Calculated properties

At the HSE level, K₂Tl₃OsO₆ in C2/m shows a sizes of the largest moments within atomic spheres (Os) of 0.42 μB.
According to r²SCAN, NbNiRu in Amm2 has a volume of 13.9 Å³/atom.
According to r²SCAN, Ni₅GaAl₂ in Cmmm has a permittivity at 633 nm (ε1) of -9.8 and a permittivity at 633 nm (ε2) of 18.
According to r²SCAN, SrIr₂P₂ in P3₂21 has a distance to the next valence band of 0.26 eV.
According to r²SCAN, Mo₃MnB₃ in Cmcm has a formation energy of -0.45 eV/atom.
At the r2SCAN shifted to the HSE06 gap level, K₂NaAg₃(CN)₆ in P3̄1m shows a refractive index at 589 nm (across c) of 1.72 and a refractive index at 589 nm (along c) of 1.84.
At the r2SCAN+rVV10 shifted to the HSE06 gap level, Li₃PmSm₂Te₆ in C2/m (remark: 4f levels left out) shows a calculated onset above band gap of 1.27 eV, an onset of direct absorption at 10 per μm of 2.68 eV, a direct absorption at 589 nm of 0.00 per μm and an efficiency of an ideal solar cell 0.5 μm thick by direct absorption of 4.6 %.
At the r2SCAN+U level, Cu3Co4ZrO12 in Im-3 shows a site moments (Cu) of 0.20 μB and a site moments (Co) of 0.09 μB.
According to r2SCAN+rVV10, Cs₂TmNpSe₄ in P2/m (remark: 4f levels left out) has a calculated least direct gap of 0.58 eV.
At the r²SCAN level, Ti₄C₂S in Cmcm shows a mean Bader basin volume (Ti) of 9.8 Å³, a mean Bader basin volume (C) of 13.6 Å³ and a mean Bader basin volume (S) of 19.8 Å³.
According to r²SCAN, Pt₂Bi in C2/m has a colour CIELAB (L*) of 83, a colour CIELAB (a*) of -2, a colour CIELAB (b*) of 6 and a colour CIELAB (C*) of 6.
At the r²SCAN level, ThIr in Cmcm shows a reflectance (450 nm) of 56 %, a reflectance (550 nm) of 55 %, a reflectance (633 nm) of 55 % and a reflectance (650 nm) of 55 %.
According to r²SCAN, ScPt₅Al in P4/mmm has a permittivity at 633 nm (ε1) of 4.3 and a permittivity at 633 nm (ε2) of 26.
According to r²SCAN, ScMo₅ in Cmmm has a width of hyperbolic range of 0.00 eV and a mean interband ε2 from 800 to 2500 nm of 52.
According to HSE, C13H8Br3CuN2O in Pc has a calculated band gap of 2.62 eV.
At the r2SCAN+U+rVV10 level, K₂NaCu₂Br₆ in C2/m shows a field gradient Vzz (K) of -0.88 ×10²¹ V/m², a field gradient's asymmetry (K) of 0.48, a quadrupole coupling size (K) of 1.28 MHz, a highest NQR line (K) of 0.666 MHz, a field gradient Vzz (Na) of -0.48 ×10²¹ V/m² and a field gradient's asymmetry (Na) of 0.71.
At the r²SCAN level, Ba₂Ti₃Ta₄O₁₈ in P2₁/c shows an energy above hull of 1 meV/atom, a cohesive energy of 7.04 eV/atom, a density of 6.93 g/cm³ and a formation energy with spin-orbit coupling of -3.295 eV/atom.
At the HSE level, RbCu₂ThCl₈ in P1̄ shows a calculated band gap of 0.88 eV.
At the r2SCAN+rVV10 level, scandium monochloride in R3̄m shows a log moment slope with log volume of -0.15 and a hydrostatic bulk modulus of 30.3 GPa.
According to r2SCAN+U shifted to the HSE06 gap, NiCo(TeO₃)₂ in C2 has a refractive index at 589 nm (along b) of 2.01, a refractive index at 589 nm (at 14° from c) of 2.04 and a refractive index at 589 nm (at 52° from a) of 2.19.
According to r2SCAN+U+rVV10, TiAtCl₂ in Amm2 has an electron mass (along a) of 4.2 m_e, an electron mass (along b) of 16 m_e and an electron mass (along c) of 19 m_e.
According to HSE, Rb₂LiAlF₆ in R3̄m has a calculated band gap of 9.80 eV.
According to r²SCAN, perovskite dysprosium orthogallate has an electron mass (along a) of 0.40 m_e, an electron mass (along c) of 0.47 m_e and an electron mass (along b) of 0.50 m_e.
According to r2SCAN+rVV10, Rb2AuBi in Cmcm has a distance to the next valence band of 0.39 eV.